Calculated properties

Crystal & Space group & System & Method & Result \\
\hline
hexagonal ScCo$_6$As$_4$ & #187 & - & r2SCAN & shear modulus 84 GPa; Young's modulus 214 GPa \\
rhombohedral Ge$_4$Te$_3$Se & #160 & - & r²SCAN+rVV10 & volume 26.4 Å³ per atom \\
tetragonal WCr$_2$(001) slab & #139 & NSP calculation & r2SCAN & work function 3.75 eV \\
B2 LaMg & Pm-3m & - & r2SCAN & mean energy of a set of vacancies 1.49 eV \\